According to HSE06 hybrid DFT, a Si-on-Hf substitution adjacent to a Ca-on-Hf substitution in monoclinic HfO2 (P21/c, #14) (remark: some electrons of Ca_Hf–Si_Hf(-4) may be the host's own; Ca_Hf–Si_Hf(-4) may not be converged) has a net spin moment (charge -4) of 0 μB.

At the r2SCAN+rVV10 with HSE06 band edges level, F on Se's site in WMoSe4 (Cmm2) (site 4e at 0 0.12 0.33, in the growth that favours it most) shows a formation energy with Fermi level in mid gap of 1.62 eV.

At the r2SCAN+rVV10 level, a rhombohedral HgCdTeSe(10-11) slab (R3m, #160) (Hg-terminated, with Se beneath) shows a work function of 3.53 eV.

At the r2SCAN meta-GGA level, a tetragonal MgFeIr4Ga2(101) slab (P4/mmm, #123) (MgFe-terminated, with 2 Ir beneath) shows a work function of 3.77 eV.

At the r2SCAN meta-GGA level, In vacancy in InGaZnO4 (P2/m) (an ordered alloy) shows a metastable transition level above valence band (-1/-2) of 0.43 eV.

According to r2SCAN meta-GGA, a hole trapped by its own lattice distortion in monoclinic Y2O2(O2) (C2/m, #12) has a trapping energy of 0.85 eV, a level above valence band of 2.13 eV and a distortion energy of 1.28 eV.

At the r2SCAN meta-GGA level, a monoclinic PrY3S6(001) slab (P21/m, #11) (S-terminated, with YS beneath) shows an outer atoms move out from slab middle (S) of 0.11 Å.

At the r2SCAN+rVV10 level, a disordered solid solution of Au0.111Bi1.889Se3 (R-3m, #166) (remark: The cell didn't keep the structure that is given, since its atoms moved up to 1.3 Å from their sites, so its values are those of a distorted form; Its Au was calculated without spin, though such an ion may have a moment. In our three tests the state with spin was the lower, so these values may be a wrong state's) shows a formation energy of -0.39 eV per atom.